First-principles data

According to r2SCAN+SOC, Cd3Sn2Se2Te3 [C2/m] (-1.5% biaxial strain in the (001) plane) has a near-Fermi-level density of states (DOS, window half-width ≈ 0.2 eV) of 0.099 states/eV per atom.
At the DFT (PBEsol) level, Sc$_{2}$Y$_{2}$Ge$_{2}$N [#139] shows a near-Fermi-level density of states (DOS, window half-width ≈ 0.2 eV) of 0.793 states/eV per atom.
According to mBEEF, WRu3CoSi5 [P4mm] (-1.2% biaxial strain in the (001) plane) has a near-Fermi-level density of states (DOS, window half-width ≈ 0.2 eV) of 0.449 states/eV per atom.
At the DFT (PBEsol) level, LaRu2FeO6 [R3] (+1.2% biaxial strain in the (0001) plane) shows a near-Fermi-level density of states (DOS, window half-width ≈ 0.2 eV) of 0.564 states/eV per atom, a spin polarization near E$_{F}$ of 61.51 % and a maximum atom-resolved spin moment of 3.611 μB.
At the SCAN level, the rhenium gallium carbide Re$_{2}$GaC [#194] (external pressure of 10 GPa) shows a near-Fermi-level density of states (DOS, window half-width ≈ 0.2 eV) of 0.712 states/eV per atom.
At the DFT (r2SCAN) level, the strontium aluminum silicide Sr$_{4}$Al$_{5}$Si [#38] shows a near-Fermi-level density of states (DOS, window half-width ≈ 0.2 eV) of 0.451 states/eV per atom, a Voigt–Reuss–Hill shear modulus of 27.43 GPa, a VRH-averaged elastic modulus E of 66.55 GPa, a Poisson's ratio (Voigt–Reuss–Hill average) of 0.213, a longitudinal wave velocity of the polycrystalline aggregate of 5.092 km/s and a transverse sound velocity v$_{t}$ of the polycrystalline aggregate of 3.075 km/s.
According to PBEsol+SOC, the europium lithium phosphide EuLiP [#194] has a near-Fermi-level density of states (DOS, window half-width ≈ 0.2 eV) of 1.477 states/eV per atom, a maximum atom-resolved spin moment of 6.531 μB and a magnitude of the largest atomic orbital magnetic moment of 0.350 μB.
According to rev-vdW-DF2, the Pt-Zn-Ga compound Pt$_{2}$ZnGa$_{2}$ [#164] has a near-Fermi-level density of states (DOS, window half-width ≈ 0.2 eV) of 0.300 states/eV per atom.
According to DFT (PBEsol), the barium zirconium palladium antimonide BaZrPd$_{2}$Sb$_{2}$ [#164] (biaxially strained by +3% in the (0001) plane) has a near-Fermi-level density of states (DOS, window half-width ≈ 0.2 eV) of 0.631 states/eV per atom, a strain energy per atom of 22.44 meV/atom and an average in-plane stress (tensile positive) of 4.524 GPa.
According to DFT (r2SCAN), Ni8Zn [I4/mmm] (+2% uniaxial strain along [110], other dimensions held) has a near-Fermi-level density of states (DOS, window half-width ≈ 0.2 eV) of 1.160 states/eV per atom, a spin polarization near E$_{F}$ of -70.59 % and a maximum atom-resolved spin moment of 0.627 μB.
Experimentally, unstrained NpCo2 (cubic Laves phase (MgCu2 type), Fd-3m) has an ordered moment of 0.5 μB (for Np, neutron diffraction or Mössbauer). According to DFT (r2SCAN), the Np-Co compound NpCo$_{2}$ [#227] (biaxially strained by +2.25% in the (001) plane) has a near-Fermi-level density of states (DOS, window half-width ≈ 0.2 eV) of 1.634 states/eV per atom, a spin polarization near E$_{F}$ of 63.39 % and a maximum atom-resolved spin moment of 3.610 μB.
At the DFT (r2SCAN) level, the Hf-Pd-Cu-Zn compound Hf$_{3}$PdCu$_{2}$Zn$_{3}$ [#189] (remark: doubtful: it relaxed to a cell whose proportions differ from the given one's by over 8%) shows a near-Fermi-level density of states (DOS, window half-width ≈ 0.2 eV) of 0.702 states/eV per atom.
According to DFT (r2SCAN), Ti2W5 [C2/m] (+1.6% uniaxial strain along [010], other dimensions held) has a near-Fermi-level density of states (DOS, window half-width ≈ 0.2 eV) of 0.786 states/eV per atom, a strain energy per atom of 4.711 meV/atom and a σ (uniaxial, tension positive) of 6.269 GPa.
At the DFT-LDA level, the niobium boride Nb$_{3}$B$_{4}$ [#71] shows a near-Fermi-level density of states (DOS, window half-width ≈ 0.2 eV) of 0.297 states/eV per atom.
According to DFT-LDA, Ti4Si3Ge [P2/m] (+4.5% uniaxial strain along [100], other dimensions held) has a near-Fermi-level density of states (DOS, window half-width ≈ 0.2 eV) of 0.642 states/eV per atom.
According to DFT-LDA, the zinc nitride Zn$_{3}$N$_{2}$ [#164] has a near-Fermi-level density of states (DOS, window half-width ≈ 0.2 eV) of 0.030 states/eV per atom.